{"formula": "trigonal Pt4SSe5Te2", "sg": "P3m1, No. 156", "case": "substitutional As on the Se site (site 1 of 5), site fraction 1/15", "xc": "r2SCAN+rVV10", "length of lattice vector a [Å]": 3.805, "length of lattice vector c [Å]": 20.32, "doped-site bond distance d_avg, averaged over the 3 nearest neighbours [Å]": 2.503, "relative change in volume per atom [%]": -0.764}
{"formula": "tetragonal AgPd5P", "sg": "P4/mmm, No. 123", "xc": "r2SCAN", "length of lattice vector a [Å]": 3.930, "length of lattice vector c [Å]": 6.924}
{"formula": "tetragonal Al2ZnPtCa", "sg": "I4mm, No. 107", "xc": "r2SCAN", "length of lattice vector a [Å]": 4.149, "length of lattice vector c [Å]": 11.06}
{"formula": "Ti6C2N", "sg": "P42/mnm", "xc": "r2SCAN", "length of lattice vector a [Å]": 4.987, "length of lattice vector c [Å]": 9.286, "density [g/cm^3]": 4.677, "mean nearest-neighbour distance [Å]": 2.090, "mean bond length at the C site for 6-fold coordination [Å]": 2.111}
{"formula": "cubic ZnO2", "case": "substitutional In on the Zn site, site fraction 1/16", "xc": "HSE06", "length of lattice vector a [Å]": 4.914, "doped-site bond distance d_avg, averaged over the 6 nearest neighbours [Å]": 2.166, "relative change in volume per atom [%]": 1.733}
{"formula": "monoclinic Zr3NaO6", "sg": "Cm, No. 8", "xc": "r2SCAN", "length of lattice vector a [Å]": 14.41, "b [Å]": 3.207, "length of lattice vector c [Å]": 5.587, "density [g/cm^3]": 5.055, "mean nearest-neighbour distance [Å]": 2.100, "lattice parameter β (conventional cell) [deg]": 92.32}
{"formula": "trigonal Pt2TaS2Se4", "sg": "P3m1, No. 156", "xc": "r2SCAN+D3(BJ)", "length of lattice vector a [Å]": 3.589, "length of lattice vector c [Å]": 17.13}
{"formula": "O1-NiO2", "sg": "P-3m1, No. 164", "case": "substitutional P on the O site, site fraction 1/18", "xc": "r2SCAN+D3(BJ)", "length of lattice vector a [Å]": 2.809, "doped-site bond distance d_avg, averaged over the 3 nearest neighbours [Å]": 1.607}
{"formula": "L21 AlCu2Ti", "case": "substitutional Ag on the Cu site, site fraction 1/16", "xc": "r2SCAN", "length of lattice vector a [Å]": 6.010, "doped-site bond distance d_avg, averaged over the 8 nearest neighbours [Å]": 2.674, "relative change in volume per atom [%]": 1.488}
{"formula": "tetragonal PtU2C2", "sg": "I4/mmm, No. 139", "xc": "PBEsol", "length of lattice vector a [Å]": 3.481, "length of lattice vector c [Å]": 12.38}
{"formula": "Y8Ge3TeSe4", "sg": "R-3m", "case": "S substituting for Se (site 1 of 2), 1 in 8", "xc": "r2SCAN", "length of lattice vector a [Å]": 8.315, "length of lattice vector c [Å]": 20.26, "doped-site bond distance d_avg, averaged over the 6 nearest neighbours [Å]": 2.815, "relative change in volume per atom [%]": -0.768}
{"formula": "hexagonal GeSb4Te7", "sg": "P-3m1, No. 164", "case": "substitutional Ni on the Ge site, site fraction 1/4", "xc": "r2SCAN+rVV10", "length of lattice vector a [Å]": 4.255, "length of lattice vector c [Å]": 24.05, "doped-site bond distance d_avg, averaged over the 6 nearest neighbours [Å]": 2.803, "relative change in volume per atom [%]": -1.056}
{"formula": "trigonal CrHf2N3", "sg": "P-3m1, No. 164", "xc": "r2SCAN", "length of lattice vector a [Å]": 3.151, "length of lattice vector c [Å]": 14.89}
{"formula": "hexagonal Ti", "sg": "P6/mmm, No. 191", "case": "substitutional As atom (11-fold site), site fraction 1/36", "xc": "r2SCAN", "length of lattice vector a [Å]": 4.563, "length of lattice vector c [Å]": 2.817, "doped-site bond distance d_avg, averaged over the 11 nearest neighbours [Å]": 2.833, "relative change in volume per atom [%]": -0.475}
{"formula": "tetragonal Zn2CuTa", "sg": "P4/mmm, No. 123", "xc": "r2SCAN", "length of lattice vector a [Å]": 2.812, "length of lattice vector c [Å]": 7.164, "density [g/cm^3]": 11.00, "mean nearest-neighbour distance [Å]": 2.608, "minimum distance between any two atoms [Å]": 2.540}
{"formula": "monoclinic ZrSnGe2O7", "sg": "C2, No. 5", "xc": "HSE06", "length of lattice vector a [Å]": 7.204, "b [Å]": 8.807, "length of lattice vector c [Å]": 4.861}
{"formula": "trigonal Sn2PdZr6", "sg": "P31m, No. 157", "case": "substitutional In on the Sn site, site fraction 1/6", "xc": "r2SCAN", "length of lattice vector a [Å]": 8.053, "length of lattice vector c [Å]": 3.543, "doped-site bond distance d_avg, averaged over the 9 nearest neighbours [Å]": 3.049, "relative change in volume per atom [%]": 0.068}
{"formula": "L12 Co3Ta", "case": "substitutional Mo on the Ta site, site fraction 1/8", "xc": "r2SCAN", "length of lattice vector a [Å]": 3.594, "doped-site bond distance d_avg, averaged over the 12 nearest neighbours [Å]": 2.513, "relative change in volume per atom [%]": -0.512}
{"formula": "CoFe", "sg": "P-3m1", "case": "Au substituting for Co (site 2 of 3), 1 in 18", "xc": "r2SCAN", "length of lattice vector a [Å]": 4.034, "length of lattice vector c [Å]": 9.880, "doped-site bond distance d_avg, averaged over the 14 nearest neighbours [Å]": 2.684, "relative change in volume per atom [%]": 1.903}
{"formula": "rhombohedral Ti3La4O12", "sg": "R-3, No. 148", "case": "substitutional Fe on the Ti site (site 2 of 2), site fraction 1/6", "xc": "r2SCAN", "length of lattice vector a [Å]": 5.545, "length of lattice vector c [Å]": 26.22, "doped-site bond distance d_avg, averaged over the 6 nearest neighbours [Å]": 1.960, "relative change in volume per atom [%]": -0.597}
{"formula": "orthorhombic TiMnAgS4", "sg": "Imma, No. 74", "xc": "PBEsol", "length of lattice vector a [Å]": 7.052, "b [Å]": 7.204, "length of lattice vector c [Å]": 10.06}
{"formula": "CdSe", "sg": "Fm-3m", "xc": "r2SCAN", "length of lattice vector a [Å]": 5.691}
{"formula": "wolframite-type WMgO4", "sg": "P2/c, No. 13", "case": "substitutional Co on the W site, x_Co = 25%", "xc": "HSE06", "length of lattice vector a [Å]": 4.648, "b [Å]": 5.627, "length of lattice vector c [Å]": 4.923, "doped-site bond distance d_avg, averaged over the 6 nearest neighbours [Å]": 1.845, "relative change in volume per atom [%]": -1.810}
{"formula": "orthorhombic AuLaSTe", "sg": "Pbcm, No. 57", "case": "substitutional I on the S site, site fraction 1/8", "xc": "r2SCAN", "length of lattice vector a [Å]": 6.570, "b [Å]": 7.844, "length of lattice vector c [Å]": 8.162, "mean nearest-neighbor distance d_NN of the dopant site [Å]": 3.176, "relative change in volume per atom [%]": 2.382}